DFT results

With r2SCAN+rVV10 with HSE06 band edges, we obtain for a N atom occupying a Te lattice site in stannite Cu₂CdSiTe₄ in No. 121 (optimal growth conditions for forming the defect) a formation energy with Fermi level in mid gap of 3.23 eV. Calculations on P on As's site in Ga4As3P in P-43m (in the growth that favours it most) with r2SCAN with HSE06 band edges yield a formation energy with Fermi level in mid gap of 0.01 eV. With r2SCAN with HSE06 band edges, we obtain for a F atom occupying an O lattice site in α-Ga₄GeO₈ in No. 12 (4i site at (0.16, 0, 0.22), under the growth conditions most favorable for the defect) a formation energy with Fermi level in mid gap of -0.44 eV. With r2SCAN with HSE06 band edges, we obtain for a H interstitial defect in Ag₂AlBSe₄ in No. 82 (optimal growth conditions for forming the defect) a formation energy with Fermi level in mid gap of 1.34 eV.